LAK predicts that Pb₄S₆SeTe in R3m, no. 160 (constrained to the Sn₄S₆SeTe lattice) has a density of states within about 0.4 eV of the Fermi energy of 0.362 states/eV per atom.

Stillinger-Weber (force field) predicts that Zn₃Se₂Te in Imm2, no. 44 has a Voigt–Reuss–Hill shear modulus of 33.11 GPa, a VRH Young's modulus of 86.53 GPa, a Poisson's ratio νH in the Hill approximation of 0.307, a polycrystalline longitudinal sound velocity of 4.695 km/s, a transverse sound velocity vt of the polycrystalline aggregate of 2.479 km/s and a ΘD (elastic) of 283.1 K.